Calculated properties

Within r²SCAN+rVV10, the etch step (*Ge)GeBr3 + Br(g) → *Ge• + GeBr4(g) (Br• breaking the last Ge-Ge back bond; once the site has reacted with 2 HBr) on Ge(100)-(2×1), with one H on each dimer atom (1.28 nm² cell) (remark: its electronic state is in doubt) is found to have a Ge-Br distance at the transition state (a bond that the reaction forms) of 2.41 Å, a Ge-Ge distance at the transition state (a bond that the reaction breaks) of 2.94 Å and a lower bound on the transition state's imaginary frequency of 41 cm-1.